DFT results

When LiTiWO$_4$ (P4$_1$22) is calculated with r2SCAN+U, the bulk modulus K is 96 GPa.
We ran DFT-r2SCAN on YCuAsO (P4/nmm) and found that its bulk modulus K is 88 GPa.
When Sc2TcCu (Pmma) is calculated with DFT-r2SCAN, the bulk modulus K is 105 GPa.
When RbTlAl$_2$O$_4$ (R3) is calculated with DFT-r2SCAN, the bulk modulus K is 79 GPa.